According to DFT-HSE06, Al7Sb5As2 (R3m) (under an applied pressure of 1.5 GPa) has a volume of 26.8 Å^3/atom.
At the DFT-r2SCAN level, MgBe2Zn2S5 (R3m) (R3m order with 20% unlike pairs) shows a volume of 18.1 Å^3/atom.
According to PET-OMAD-S (machine-learned potential), Cs6OS2 (P-3m1) (at 0.5 GPa) has a volume of 33.7 Å^3/atom.
According to DFT-PBEsol, Cs2BaIrO4 (I-4m2) (remark: not the ground state) has a volume of 20.1 Å^3/atom.